Calculated properties

Cu2 Rb1 Sb2 Y1 (P3̄m1) by r2SCAN+rVV10 => interband ε2 (0.5 eV) 0.99, interband ε2 (0.75 eV) 0.15, interband ε2 (1 eV) 1.0, interband ε2 (1.25 eV) 2.5, interband ε2 (1.5 eV) 5.1, interband ε2 (2 eV) 15